Simulation summary

compound, symmetry, functional, result
Zr3ZnAl3Ge2, P-62m, r2SCAN, average interband ε₂ between 800 and 2500 nm 27
ScGa(BO3)2, R-3, r2SCAN, size of the Ga NMR quadrupolar coupling CQ 4.42 MHz; maximum gallium nuclear quadrupole resonance (NQR) frequency 2.21 MHz; electric field gradient (EFG) Vzz at boron nuclei 2.81 ×10²¹ V/m²; EFG asymmetry (B) 0.00; size of the B NMR quadrupolar coupling CQ 2.76 MHz; maximum boron nuclear quadrupole resonance (NQR) frequency 1.38 MHz